A (100) film of YMnSiN (about 7 Å thick (on the ordered crystal's own axes), with Fe for the outermost Mn) was studied in DFT (LDA), where its work function equals 3.96 eV. Within r²SCAN+D3(BJ)-ATM, the (110) surface of Y4AgZn (P4/mmm) (7.5 Å film) is found to have a work function of 3.02 eV. The (110) surface of rock-salt InAs (Fm-3m) (12.0 Å film) was studied in rMGGAC (remark: doubtful: the run may have ended in a false, metastable or unconverged electronic or spin state), where its work function equals 4.78 eV. In the lab, InAs (F-43m) shows a work function of 4.9 eV (single crystal, (110) face, cleaved facet). Within DFT-PBEsol, the (110) surface of CoPtZn2 (Fm-3m) (8.3 Å film) is found to have a work function of 4.80 eV. Within SOGGA, a hexagonal Sc2Se(10-10) slab (#194) (9.2 Å film) is found to have a work function of 2.92 eV. an orthorhombic Mn6Co5Ga(010) slab (#65) (6.0 Å film) was studied in DFT-PBEsol, where its work function equals 4.76 eV. The (10-10) surface of LaCu3Ge2 (P63/mmc) (7.1 Å film) was studied in DFT-r2SCAN, where its work function equals 3.50 eV. The Nb_V defect in a sheet of VSe5 (1 in 6) was studied in DFT-HSE06 (remark: doubtful: this k-mesh is coarse for a metal), where its work function equals 4.46 eV. A sheet of Hf3S2SeTe3 (Cm) (2 layers) was studied in rev-vdW-DF2, where its work function equals 4.99 eV. A sheet of HfNb2Se6 (C2/m) (1 layer) was studied in SG4, where its work function equals 5.04 eV. A (110) film of Ca2Sn2AsP (about 12 Å thick, with Ba for the outermost Ca) was studied in HISS+SOC, where its work function equals 3.02 eV. a tetragonal V4MoPt5(110) slab (#123) (3.8 Å film) was studied in vdW-DF-C09, where its work function equals 4.48 eV.